DFT results

formula & symmetry & functional & formation energy per atom [eV/atom] \\
\hline
B1 N1 O1 Sr1 & P2$_{1}$/c & r2SCAN meta-GGA & -2.18 \\